{"formula": "Po3Bi2", "case": "sheet, two layers, turned 180°, Po over Po", "xc": "TM", "ionization potential [eV]": 4.63}
{"formula": "GaAlSeS", "case": "sheet, two layers, parallel, Se over Se", "xc": "HSE06+D3", "remark": "doubtful", "ionization potential [eV]": 5.52}
{"formula": "gallium monoselenide", "case": "two-dimensional crystal, two layers, turned 180°, Se over Se", "xc": "LDA", "ionization potential [eV]": 5.77}
{"formula": "Ag2BrI", "case": "two-dimensional crystal, two layers, turned 180°, I over Ag", "xc": "HSE06@PBE", "remark": "doubtful", "ionization potential [eV]": 6.77}